DFT results

## ScCr₂AlO₆ in R3, neutral Sc interstitial, 40-atom host supercell
MGGAC results
calculated gap between filled and empty levels: 0.102 eV

## indium disilicate (In₂Si₂O₇) in C2/m, Hg-for-In substitution, 1/6 substitution
GAM results
calculated widest gap near the Fermi level: 2.572 eV
calculated gap between filled and empty levels: 0.130 eV

## Mn3PtNi4 in C2/m
PBEsol results
net magnetic moment: 1.5 μB per atom

## V6IrAu in Pm-3, neutral Au-on-V antisite, 32-atom cell, from the pure elements
PBEsol results
formation energy: 0.9 eV

## Mg₃Ir₂RhIn₃ in P6̄2m
HSE06 results
calculated band gap: 0.0 eV

## VWAl in P3m1, (11-20) surface, 4.3 Å film
vdW-DF-C09 results
work function: 4.4 eV

## SnGeSSe₃ in P2₁/m, freestanding sheet, 1-layer-thick film
HSE12s results
remark: doubtful: differences from other cells or methods may come from unequal k-meshes, smearings or other settings
calculated band gap: 1.0 eV

## K₃LiIrO₄ in C2/c, neutral K vacancy (4-fold site), 36-atom supercell, elemental reference states
PET-OMat-S+D3(BJ) (machine-learned potential) results
formation energy: 2.4 eV